compound; case; functional; remark; core-level Ru 3d5/2 binding energy (from the Fermi level, calibrated to one measured line) [eV]; core-level Ru 3d5/2 binding-energy shift (relative to the substrate's own line) [eV]
ruthenium (0001) bearing a complete H adlayer in the fcc positions; "surface Ru atom (bonded to 2 H and 9 Ru, and to Hf of the adsorbate; level with the adsorbate-free surface's top heavy atom; one of 2 alike) beside reacted Hf(OEt)4 (turned into C8H21HfO4 (with H from the slab, on Ru)), coverage 0.63 × 10¹⁴ cm⁻²"; PBEsol ΔSCF on r²SCAN+rVV10 geometries; "its lab check passed, but had no case like this; other products may be lower"; 279.68; -0.31